Formula	Case	Theory	Difference between the lowest direct and fundamental band gaps (E_dir − E_g) from G₀W₀ on top of HSE06 [eV]
stannite-type Cu2ZnSiTe4	start: HSE06	G₀W₀@HSE06	0.02